First-principles data

Fe6TeSe5 in R3, at 4 GPa by LDA → net magnetization 0.00 μB per atom
rock salt YS by PBE → E_f -2.01 eV/atom
Mg3Zn3SSe5 in P3m1, trigonal, in the Cd3Zn3SSe5 lattice by PBEsol → reciprocal of the direction-averaged inverse hole effective mass 0.399 m0
TiN (titanium nitride) in Fm-3m, cubic, in the HfN lattice by PBE → D(E) averaged from about 0.2 eV below to about 0.2 eV above EF 0.559 states/eV per atom, average Fermi velocity 5.648 10⁵ m/s, arithmetic mean of the Voigt and Reuss shear moduli 101.3 GPa, aggregate Young's modulus Y (VRH) 234.6 GPa, elastic tensor component C11 202.9 GPa, elastic tensor component C12 70.16 GPa [expt.: unstrained TiN (Fm-3m): Young's modulus 440 GPa; unstrained TiN (cubic, Fm-3m): shear modulus 192 GPa, C11 625 GPa, C12 165 GPa]